Calculated properties

compound, symmetry, case, functional, remark, result
Zr₅Sb₃S, P6₃/mcm, Al at infinite dilution, r2SCAN meta-GGA, it replaces Sb, solution enthalpy at the solid solubility limit 0.01 eV; relaxation volume ΔV_rel -3.8 Å³ per solute atom
La2Zr2O7, C2/m, Zr on La's site, r²SCAN with HSE06 band edges, further charges may be stable, unpaired-electron count n_unp at a net charge of +1 0.00; unpaired-electron count n_unp at a net charge of 0 1